Simulation summary

compound  symmetry  case  method  result
Sn3S4Se2  C2/m, No. 12  2D sheet, 2 layers thick  HSE06@PBE  VBM depth below vacuum 6.63 eV
Ti4RhAg  P4/mmm  (110) surface, 4.2 Å film  r²SCAN+rVV10  N(E) within ~0.2 eV of E_F 1.543 states/eV per atom